First-principles data

monoclinic K₂C₄O₂S₂·2H₂O (space group No. 14) by r²SCAN+rVV10 → electron effective mass 0.66 mₑ